According to LAK on r²SCAN geometries, an O atom (bonded to 3 In and 1 Zn; 2.63 Å from the defect) at an O vacancy holding one H (charge -1; as H on metal; the missing O was bonded to 1 In, 1 Ga and 1 Zn; nearest metals Zn at 1.6 Å, In at 2.0 Å, Ga at 2.5 Å, Zn at 3.1 Å and Zn at 3.5 Å) in a-InGaZnO4 obtained at a quenching rate of 270 K ps⁻¹ (remark: such values missed their lab check; a learned potential made the glass; it may ionize in a larger cell; metals trap two of the electrons, and in HSE06 such forms are almost never as stable as charge +1; includes a lasting rearrangement of the glass) has a nuclear quadrupole coupling constant C_Q of ¹⁷O of 2.15 MHz.

According to HSE06 on r²SCAN geometries, an O atom (bonded to 1 In and 2 Ga; 2.56 Å from the defect) at an O vacancy (charge +2; the missing O was bonded to 4 Ga; nearest metals Ga at 2.2 Å, Ga at 2.2 Å, Ga at 2.5 Å, Ga at 2.7 Å and Ga at 3.5 Å) in a-InGaO (In:Ga = 1:5) (remark: such values missed their lab check; a learned potential made the glass) has a nuclear quadrupole coupling constant C_Q of ¹⁷O of -4.43 MHz.